Calculated properties

We ran LC-ωPBE-D3(BJ)/SMD//B3LYP-D4 on the combined attack of HF and H<sub>3</sub>O⁺ on an Al(OH)F(H<sub>2</sub>O)-OAl(OH)<sub>2</sub>(H<sub>2</sub>O) cluster representing Al<sub>2</sub>O<sub>3</sub> with Al–O bond rupture in aqueous medium (3 further explicit waters, etchant at 1 mol/L, its parts already together, a path on which the metal first binds the new group) (remark: this method missed its lab check; the metal has fewer neighbors than in many solids, so may react far more easily than its film; the metal may hold too few waters; ωB97M-V's barriers on metals are below measured ones; forms with a further bridge, which can be much lower, were left out) and found that its Gibbs free energy barrier at 25 °C (largest rise from the reactants or any preceding minimum) is 35.5 kJ mol⁻¹ and its log₁₀(k<sub>TST</sub>/s⁻¹) per bond (25 °C, [preassociated etchant] = 1 M) is 6.6.

When the reaction H2* → 2 H* on Al-terminated γ-TiAl(110) precovered with 4.4 N(CH3)2 per nm² (1.37 nm² cell) is calculated with rev-vdW-DF2 (remark: this method missed its lab check on clean surfaces' barriers; the saddle is mainly another motion than the bond's breaking; it binds differently on the clean surface), the TS energy shift, covered minus clean surface, gas-referenced is -0.31 eV.

We ran DFT (r2SCAN) on a Ga atom (bonded to 4 O; 3.73 Å from the defect) at an O vacancy (charge 0; the missing O was bonded to 3 Ga; nearest metals Ga at 1.5 Å, Ga at 1.6 Å, Ga at 2.3 Å, In at 3.5 Å and Ga at 3.7 Å) in amorphous In-Ga mixed oxide with a molar In-to-Ga ratio of 1:5 (remark: such values missed their lab check; a learned potential made the glass) and found that its ⁷¹Ga C_Q is -18.3 MHz and its η<sub>Q</sub> is 0.84.

We ran r2SCAN+rVV10 on cation-deficient wurtzite Zn<sub>0.67</sub>Mg<sub>0.33</sub>O with 6.25% of cation sites vacant to compensate Sc on 12.5% of cation sites (stress-free, one quasi-random Zn23Mg16Sc6O48 cell, single domain) and found that its frozen-ion elastic constant C33 is 243 GPa.

When the reaction Ru(Me-amd)2(CO)2* → Ru(Me-amd)2(CO)* + CO* on Ru(0001) precovered with 4.4 C2H5 per nm² (1.59 nm² cell, Me-amd: N,N'-dimethylacetamidinate) is calculated with r2SCAN+rVV10//rev-vdW-DF2 (remark: the same calculation in rev-vdW-DF2 missed its lab check on clean surfaces' barriers; the layer rearranges into a higher form than its reference, and a lower one may exist; the barrier may be too high, as the path starts above the reactants' lowest state; the search may have missed a lower arrangement of the layer), the forward activation barrier from the adsorbed reactant is 0.59 eV.

We ran PBEsol on r2SCAN geometries on the recoil ejection of HfBr3 from the surface of amorphous HfO2 with 6.7 OH per nm², then modified (OH replaced by Br: 6.7 per nm²) (kick along the outward normal to the group HfBr3 as a whole with ligands that it shared with its neighbours, which has 2 Hf-O and 1 Br-Hf bonds to the surface and whose Hf lies 2.07 Å below the highest atom, 1.19 nm² cell at 0 K) (remark: not checked against measurements; a learned potential made the glass) and found that its E<sub>removal</sub> (neutral HfBr<sub>3</sub> to infinite separation, unrelaxed) is 8.52 eV.

We ran PBE0-D3(BJ) on r2SCAN+rVV10 geometries on the reaction Zn-O + H2 → Zn-H + H-O of one molecule with one Zn-O bond in amorphous phase of InGaZnO<sub>4</sub> (at one 2.06 Å bond picked as typical, with the attacked Zn bonded to 5 O, and the leaving O to 2 Zn and 2 In at angles of 84°, 115° and 138° to the bond) (remark: a learned potential made the glass) and found that its computed zone-centre energy gap of the cell prior to the molecule's arrival is 3.42 eV and its computed E<sub>g</sub> (supercell, Γ, pre-reaction complex) is 3.52 eV.

We ran r2SCAN+rVV10//rev-vdW-DF2 on the reaction Rh(cod)(Cp)* → Rh(cod)* + (Cp)* on Rh(211) precovered with 1.1 (Cp) per nm² (1.78 nm² cell, cod: 1,5-cyclooctadiene) (remark: the same calculation in rev-vdW-DF2 missed its lab check on clean surfaces' barriers; an adsorbate's ring lies on the surface, and has nearly left its metal; the slab's lower magnetic state isn't used) and found that its forward activation barrier from the adsorbed reactant is 0.36 eV.

When the etch step Cl2(g) → Cl (on a further Ge) + Cl (on the site's own Ge), with the surface's Ge-Ge and Ge-Ge parted, and Ge-H formed (the first reaction of Cl2 near the Ge-Ge chain bond of (*Ge)(*GeH)2GeH) on H/Ge(110) at a coverage of one H on every top-layer Ge atom (1.36 nm² cell) is calculated with HSE06-D3(BJ)//r2SCAN+rVV10 (remark: r2SCAN+rVV10 missed its lab check on barriers; a lower path may exist; another bond may react more easily), the energy barrier from the adsorbed reactants to the transition state is 1.00 eV, the ΔE‡ measured from the separated reactants is 0.80 eV and the ΔE‡_rev is 1.89 eV.

When Sb replacing Al in Mo<sub>3</sub>Al in Pm-3n, No. 223 (rich limits set by the pure elements or spontaneous vacancies, ignoring other compounds) is calculated with DFT (r2SCAN) (remark: not checked against measurements), the solution energy of Sb under Mo-rich conditions, relative to bulk Sb is 0.22 eV and the solution energy of Sb under Al-rich conditions, relative to bulk Sb is 1.24 eV.

We ran RPBE//r2SCAN+rVV10 on the removal of one surface atom as MoBr4(g) on molybdenum (100) surface, bare before adsorption, with 10.1 × 10¹⁴ Br atoms/cm² adsorbed (0.79 nm² cell) (remark: not checked against measurements; an upper bound; r2SCAN+rVV10's magnetism here may be an artefact) and found that its lowest-energy removal cost among the sites examined, any ligands taken off the surface is 1.85 eV.

When the band of the antisymmetric Si-O stretch of O bonded to two Si (one mode per cell) at the reacting site before the step O-SiMe3* + HfCl4 → O-HfCl3* + SiMe3Cl (earlier: SiMe3(NMe2) binds at O-H and loses NMe2 as HNMe2) on α-cristobalite SiO<sub>2</sub>(101) surface with 4.9 single silanol groups per nm² (1.6 nm² cell) is calculated with r2SCAN+rVV10 (remark: not checked against measurements), the infrared band strength per cell for out-of-plane polarisation is 350 km/mol.

We ran rev-vdW-DF2 on an ordered monolayer of the thiol C12H26S (R-SH → RS* + ½ H2, R = dodecyl) on adsorbate-free Cu(110) surface (3.72 molecules per nm², 1 per cell) (remark: without the metal adatoms that real thiolates bind) and found that its gauche defect count of the molecular tails is 0 per cell, its average number of bonds anchoring the adsorbate to the surface is 2 per molecule and its mean molecule–substrate sulfur–copper bond distance is 2.29 Å.

When a short-circuited TiN(111)/Hf<sub>0.5</sub>Zr<sub>0.5</sub>O<sub>2</sub>(001)/TiN(111) capacitor with a polar Pca2_1 film and Ti-terminated electrodes (8 cation planes thick, ordered alloy, at +1% biaxial strain, rock-salt TiN strained to fit the film, abrupt single-domain model, polarization counted from cubic fluorite, at the interface that the polarization points toward) is calculated with r2SCAN+rVV10 (remark: not checked against measurements; the film reconstructed here), the density of atomic contacts across the interface between film-side Hf and electrode-side Ti is 11.1 per nm², the shortest distance from a film hafnium atom to an electrode titanium atom is 2.87 Å and the average Hf(film)–Ti(electrode) contact distance is 3.22 Å.

When a Ga atom (bonded to 5 O; 3.48 Å from the defect) at interstitial H (charge +1; as a hydroxyl; nearest metals Ga at 2.3 Å, Ga at 2.4 Å, Ga at 2.7 Å, Ga at 3.0 Å and Ga at 3.0 Å) in amorphous indium gallium zinc oxide with an atomic ratio of In:Ga:Zn = 1:4:1 is calculated with DFT (r2SCAN) (remark: such values missed their lab check; a learned potential made the glass), the ⁷¹Ga C_Q is -10.6 MHz and the η<sub>Q</sub> is 0.49.

We ran DD-r2SCAN on Mg on Ga's site next to a vacancy of Ga in wurtzite GaN in P63mc (net spin 2 μB at charge -2 and 1 μB at charge -3) (remark: the pair isn't bound at some charges; such values missed their lab check) and found that its E<sub>em</sub> for electron capture at q = -2 (vertical, if radiative) is 0.53 eV, its vertical absorption energy for exciting an electron from the defect at charge -3 to the conduction band is 1.82 eV, its vertical photoluminescence energy for hole capture at charge -3 is 1.87 eV and its vertical absorption energy for exciting a valence band electron to the defect at charge -2 is 3.16 eV.

We ran r2SCAN+rVV10 on an isolated slab with 8 metal-atom layers built from bulk P21/c Hf<sub>0.5</sub>Zr<sub>0.5</sub>O<sub>2</sub> in the (110) orientation (Hf and Zr in alternate planes, with 1 HF taken up on each face per 38 Å² cell) (remark: not checked against measurements; sensitive to the arrangement of H) and found that its average Bader charge per cation in cation layer 1 from the higher-E<sub>vac</sub> surface is 2.64 e, its average Bader charge per cation in cation layer 2 from the higher-E<sub>vac</sub> surface is 2.67 e, its average Bader charge per cation in cation layer 3 from the higher-E<sub>vac</sub> surface is 2.66 e, its average Bader charge per cation in cation layer 4 from the higher-E<sub>vac</sub> surface is 2.66 e, its average Bader charge per cation in cation layer 5 from the higher-E<sub>vac</sub> surface is 2.66 e and its average Bader charge per cation in cation layer 6 from the higher-E<sub>vac</sub> surface is 2.66 e.

We ran r2SCAN+rVV10 on a surface Al atom (bonded to F and 3 N; 1.7 Å below the adsorbate-free surface's top heavy atom) beside reacted SiH2Cl2 (split into ClH2Si (on Al and F) and Cl (on Al)) on AlN(0001) with 75% F coverage relative to the top-layer Al sites (coverage 1.00 per nm²) (remark: the slab has an unscreened polarization field; other products may be lower) and found that its interatomic distance between bonded Al and F atoms is 1.65 Å, its shortest Al–N bond is 1.91 Å and its distance from Al to its farthest bonded N neighbor is 1.93 Å.

We ran r2SCAN+rVV10 on NO/Cu<sub>2</sub>O(111), clean surface (coverage 0.81 per nm², intact) (remark: not checked against measurements; distant slab atoms move, so it may depend on the cell's size; the surface is metastable, as it has a lower form) and found that its adsorbate binding energy E<sub>b</sub> (more negative = stronger binding) is -1.29 eV.

We ran rev-vdW-DF2 on the reaction AlH(CH3)2* → AlH(CH3)* + CH3* on Al-terminated Al3Ti(110) precovered with 15.0 F per nm² (1.4 nm² cell) (remark: this method puts whole depositions too far uphill; the surface itself rearranges; an adsorbed state may be short-lived; the layer rearranges into a lower form than its reference; the layer has a lower arrangement that the search missed; may include a further rebuilding of the surface) and found that its reaction energy with each species adsorbed separately is -1.30 eV.

We ran HSE06 ΔSCF on r2SCAN+rVV10 geometries on a Cl atom (in BCl2; bonded to B; one of 2 alike) of reacted BCl3 (split into BCl2 (on Si) and Cl (on Si)) on Si(111)-2×2 with adatoms plus rest atoms, clean (coverage 0.65 per nm²) (remark: not checked against measurements; the real surface's full reconstruction is left out; other products may be lower; less sure, as electrons probably drifted into a level that the hole pulls down) and found that its Cl 2p3/2 core-level shift (CLS) from the line of Cl bound to B in gas-phase BCl<sub>3</sub> is -2.28 eV.

We ran r2SCAN ΔSCF on Cl on S's site in zinc-blende ZnS in F-43m (charge +1, atom: S with 4 Zn at 2.29 to 2.36 Å, 3.8 Å from the defect) (remark: such values missed their lab check, which had only other elements) and found that its S 2p core-level shift relative to the perfect crystal is 0.45 eV, its initial-state component of the sulfur 2p XPS chemical shift, referenced to the defect-free host is 0.45 eV and its final-state contribution to the S 2p core-level shift relative to the perfect crystal is 0.00 eV.

We ran DFT (r2SCAN) on a substitutional Sb at a Si dangling-bond site with two C and one N back bonds near the nitrided SiO<sub>2</sub>/4H-SiC(11-20) interface (0.7 Å into the 4H-SiC from interface 1) (remark: one site in one model; not checked against measurements) and found that its passivation reaction energy (negative if exothermic) exchanging atoms with rhombohedral Sb and Si (Fermi level at mid-gap of 4H-SiC) is 0.44 eV.

We ran BEEF-vdW on rev-vdW-DF2 geometries on an ordered monolayer of the alcohol C12H26O (R-OH → RO* + H*, R = dodecyl, H* on a surface anion) on bare β-Ga<sub>2</sub>O<sub>3</sub>(010) (2.91 molecules per nm², 2 per cell) (remark: not checked against measurements; the uncoated surface has a lower, rebuilt form) and found that its grafting energy per molecule from the vapour onto the ungrafted surface (favourable when negative) is -2.41 eV.